Computed values

Crystal, Space group, Functional, Remark, Result, experimental value
Sn2In, "I4/mmm, #139", r²SCAN, -, Fermi-level density of states 0.46 per eV per atom, -
Pt4Rh2Ta, "C2/m, #12", r²SCAN, -, Fermi-level density of states g(E_F) in the presence of SOC 0.90 per eV per atom; cohesive energy per atom with spin-orbit coupling (SOC) 5.95 eV atom⁻¹, -
Cr2AgYO8, "I-4, #82", r²SCAN, -, average Bader volume per Ag atom 15.8 Å3; average Bader volume per Y atom 12.4 Å3; average Bader volume per Cr atom 6.7 Å3; average Bader volume per O atom 12.8 Å3, -
Zr5Pd, Cmmm, r²SCAN, -, volume per atom 21.4 Å³ per atom, -
Ag2CeSi2, "I4/mmm, #139", r²SCAN, -, maximum spin moment within an atomic sphere 0.92 Bohr magnetons, ordered moment 0.93 μB (for Ce)
In2Se3, R-3c, r²SCAN+rVV10, -, average Bader volume per In atom 17.4 Å3; average Bader volume per Se atom 30.9 Å3, -
C26H38N4O8P2, "P-1, #2", r²SCAN+rVV10 shifted to the HSE06 gap, -, refractive index for 589 nm light polarised at an angle of 46° to the a-axis 1.62; n at 589 nm along the indicatrix axis 40° from the crystallographic c axis 1.82; 589 nm refractive index along an indicatrix axis inclined at 21° to b 2.01, -
NpGe2F8, C2/m, r²SCAN+rVV10, -, volume per atom 14.4 Å³ per atom, -
TbSb2O4Cl, "P4/mmm, #123", HSE06, 4f levels left out, theoretical minimum direct band gap 2.46 eV; theoretical E_g^SOC 1.67 eV; theoretical lowest direct energy gap with spin–orbit effects 2.44 eV, -
SrMg5Al2, Immm, r²SCAN, -, Re(ε) at 633 nm -12; imaginary part of the dielectric function at 633 nm 32, -
PdLaSrGe2, "C2/m, #12", r²SCAN, -, bare intraband plasma frequency ħω_p 2.43 eV; minimum unscreened ħω_p over polarizations 1.82 eV; lowest-energy plasmon 12.80 eV; solar-weighted absorptance of an optically thick sample 54 %; daylight transmittance of a 10 nm film 34 %; width of the photon-energy range with hyperbolic dispersion 0.00 eV, -
Zn4Au3La, "P4/mmm, #123", r²SCAN, -, average Bader volume per La atom 22.4 Å3; average Bader volume per Au atom 25.4 Å3; average Bader volume per Zn atom 15.0 Å3, -
AlCa2Ba, "P4mm, #99", r²SCAN, -, average net Bader charge per Ba atom 0.87 e; average net Bader charge per Ca atom 0.49 e; average net Bader charge per Al atom -1.85 e, -
In2Au5Cu5, "C2/m, #12", r²SCAN, -, average net Bader charge per Cu atom 0.21 e; average net Bader charge per Au atom -0.53 e; average net Bader charge per In atom 0.78 e, -
FeSc6Ge2, "P-62m, #189", r²SCAN, -, Sc-3d N(E_F) per eV per Sc atom 0.44; Fe-3d N(E_F) per eV per Fe atom 0.18; Ge-4s N(E_F) per eV per Ge atom 0.005; Ge-4p N(E_F) per eV per Ge atom 0.087, -
Bi2SrO4, "R-3m, #166", r²SCAN+rVV10, -, size of the Bi NMR quadrupolar coupling C_Q 874 MHz; highest nuclear quadrupole resonance frequency of bismuth 146 MHz, -